First-principles data

According to DFT (r2SCAN), Li6CuB4O10 (P-1) has an enthalpy of formation of -2.3 eV/atom.
At the r2SCAN shifted to the HSE06 gap level, BaAu2F8 (I-4) shows a direct absorption edge (α = 1 μm⁻¹) of 4.87 eV, a calculated offset of the absorption onset above the band gap of 0.07 eV, a direct absorption edge (α = 10 μm⁻¹) of 6.54 eV, an absorption coefficient at 589 nm from direct transitions of 0.00 per μm and an ideal solar cell efficiency for a 0.5 μm thick absorber with direct absorption only of 0.0 %.
According to DFT (r2SCAN), monoclinic Co3Ni4Rh (#12) has an elastic modulus c46 of -2.9 GPa.
At the DFT (r2SCAN) level, monoclinic Sr2BiOsO6 (#12) shows an electron DOS effective mass of 0.67 mₑ, a 300 K effective density of conduction-band states N_C of 1.4e+19 per cm³, an energy difference from the first conduction band to the next with the same spin of 0.19 eV, a hole effective mass m_h* of 2.7 mₑ, a hole density-of-states effective mass of 2.8 mₑ and an effective density of states at the valence band edge at 300 K of 1.2e+20 per cm³.
At the DFT (r2SCAN) level, monoclinic La8RuPd2C (#10) shows a nearest-neighbour bond length d(La–C) of 2.63 Å, a nearest-neighbour bond length d(La–Ru) of 2.84 Å and a nearest-neighbour bond length d(La–Pd) of 2.90 Å.
At the DFT (r2SCAN) level, hexagonal Zr6CrTe2 (#189) shows a highest spin moment in any atom-centred sphere of 2.65 μB.
At the r2SCAN+U level, triclinic Ca2CoFeO6 (#2) shows a nearest-neighbour bond length d(Co–O) of 1.83 Å, a nearest-neighbour bond length d(Fe–O) of 1.86 Å and a nearest-neighbour bond length d(Ca–O) of 2.31 Å.
According to DFT (r2SCAN), tetragonal PdPt4InGe (#123) has a n(In 5p) per atom summed over filled states of 2.0, a barycentre of the filled part of the In 5p band referenced to the Fermi energy of -4.18 eV, a n(Ge 4s) per atom summed over filled states of 1.4, a barycentre of the filled part of the Ge 4s band referenced to the Fermi energy of -9.89 eV, a n(Ge 4p) per atom summed over filled states of 2.8 and a barycentre of the filled part of the Ge 4p band referenced to the Fermi energy of -4.66 eV.